DFT results

Compound & Case & Functional & Remark & Result \\
\hline
cyclo[CH₂CH₂CH₂CH₂CH₂CH₂CH₂CH₂]_ads → cyclo[CH₂CH₂CH₂CH₂CH₂CH₂CH₂CH]_ads + H_ads at the iridium (100) surface & - & harmonic transition-state theory on rev-vdW-DF2 & this method missed its lab check on barriers & log10 of the forward rate coefficient in s⁻¹ at 200 °C 9.0; log10 of the forward rate coefficient in s⁻¹ at 300 °C 9.6; log10 of the forward rate coefficient in s⁻¹ at 400 °C 10.1; log10 of the reverse rate constant in s⁻¹ at 300 °C, per site at unit coverages 6.4; log10 of the reaction probability per incident gas molecule at 300 °C -0.1 \\
HfO₂ in the orthorhombic Pbcn structure with 6.25% Sc on the cation sublattice and 1.56% charge-compensating vacancies on the O sublattice & 0% biaxial strain relative to the polar phase's (001) plane, lowest-energy orientation for this phase, one Hf₃₀Sc₂O₆₃ SQS cell & HSE06 on r²SCAN+rVV10 geometries & not checked against measurements & calculated band gap E_g (counting any defect levels) 5.41 eV \\